{"compound": "AlReGe", "space_group": "I4mm, tetragonal", "system": "carriers: holes, per-atom: 0.1", "method": "GGA-PBEsol", "superconducting temperature with 0.1 holes per atom [K]": 0.0, "superconducting temperature by anisotropic theory with 0.1 holes per atom [K]": 0.2, "electron-phonon coupling λ with 0.1 holes per atom": 0.29, "logarithmic mean energy of the phonons that couple with 0.1 holes per atom [meV]": 19.5}
{"compound": "MgCd2Se3", "space_group": "Imm2", "system": "carriers: holes, per-atom: 0.1", "method": "GGA-PBEsol", "superconducting temperature with 0.1 holes per atom [K]": 0.0, "superconducting temperature by anisotropic theory with 0.1 holes per atom [K]": 0.0, "electron-phonon coupling λ with 0.1 holes per atom": 0.28, "logarithmic mean energy of the phonons that couple with 0.1 holes per atom [meV]": 6.8}